Calculated properties

| formula | space group | case | theory | remark | result |
|---|---|---|---|---|---|
| HfSiO$_{4}$ | I4$_{1}$/amd | nearest-neighbor $\mathrm{Ti_{Hf}}$–$\mathrm{Al_{Si}}$ pair, charge +1, spin 1, about C1 symmetry, nucleus: Al with 4 O at 1.69 to 1.80 Å, part of the defect, 1.8 Å from the atom with the most spin | r2SCAN on HSE06 geometries | the isotropic part lacks core polarization | isotropic ²⁷Al hyperfine coupling a -21.2 MHz; axial ²⁷Al hyperfine coupling b (A∥ = a + 2b) 0.58 MHz |
| c-BN | - | nearest-neighbor $\mathrm{Si_{B}}$–$\mathrm{S_{N}}$ pair, charge 0, atom: S with 3 B at 1.78 to 1.79 Å and 1 Si at 2.12 Å, part of the defect | PBEsol ΔSCF on r2SCAN geometries | such values missed their lab check, which had only other elements | core-level S 2p binding-energy shift (relative to S on N's site at charge +1) -1.27 eV |
| In-Ga-Zn oxide (amorphous, 3:1:1 metal atomic ratio) | - | O atom (bonded to 3 In and 1 Zn; 3.66 Å from the defect) at an O vacancy holding one H (charge -1; as H on metal; the missing O was bonded to 2 In and 2 Zn; nearest metals Zn at 1.9 Å, In at 2.2 Å, In at 2.3 Å, Zn at 2.3 Å and Zn at 3.0 Å) | r²SCAN | such values missed their lab check; a learned potential made the glass; it may ionize in a larger cell; metals trap two of the electrons, and in HSE06 such forms are almost never as stable as charge +1; the sign means little, as η is near 1 | quadrupole coupling C_Q of ¹⁷O -2.02 MHz; field-gradient asymmetry η 0.94 |
| non-crystalline Ga-Zn oxide of metal composition Ga:Zn = 2:1 | - | O atom (bonded to 2 Ga and 1 Zn; 3.57 Å from the defect) at interstitial H (charge +1; as a hydroxyl; nearest metals Ga at 2.4 Å, Zn at 2.5 Å, Ga at 2.5 Å, Ga at 2.6 Å and Zn at 3.3 Å) | r²SCAN | such values missed their lab check; a learned potential made the glass | quadrupole coupling C_Q of ¹⁷O 5.47 MHz; field-gradient asymmetry η 0.37 |